crystal & symmetry & system & theory & remark & result \\
\hline
InAlO3 & R32 & at the lattice parameters of InGaO3 & GGA-PBE & doubtful & hole mass (harmonic mean over directions) 2.138 m_e \\
sinoite (Si2N2O) & - & external pressure of 20 GPa & HSE & - & calculated smallest direct gap 7.816 eV \\
Sr2CrGeO6 & Fm-3m & - & GGA-PBEsol & - & volume 11 Å³ per atom \\
zinc-blende GaSb & F-43m & - & LDA & - & volume 28 Å³ per atom \\
CsCl-type SiCo & Pm-3m & - & LDA & - & density of states within about 0.2 eV of the Fermi level 0.970 states/eV per atom; spin polarisation near the Fermi level -37.59 %; largest spin moment on one atom 0.301 μB \\
ZrGeSi2O8 & C2/m & - & GGA-PBEsol & - & mean distance from the Zr site to its 6 nearest neighbours 2.055 Å \\
NiSi & Pmmn & -0.75% [100] uniaxial strain & LDA & - & density of states within about 0.2 eV of the Fermi level 0.262 states/eV per atom; mean Fermi velocity 5.961 10⁵ m/s; energy relative to the unstrained cell 0.181 meV/atom; uniaxial stress, positive in tension -0.735 GPa \\
GdPtSn2 & P4/mmm & - & GGA-PBEsol & doubtful & mean Fermi velocity 5.654 10⁵ m/s \\